Simulation summary

r²SCAN gives the (30-34)[1-210] symmetric tilt grain boundary in hcp Hf a nearest-neighbor Hf-Hf distance (shortest) of 2.84 Å.